Y4BCl5 (space group C2/m) by r2SCAN+rVV10 => imaginary part of the interband dielectric function at 0.5 eV 8.1, imaginary part of the interband dielectric function at 0.75 eV 0.88, imaginary part of the interband dielectric function at 1 eV 0.49, imaginary part of the interband dielectric function at 1.25 eV 1.0, imaginary part of the interband dielectric function at 1.5 eV 2.5, imaginary part of the interband dielectric function at 2 eV 6.3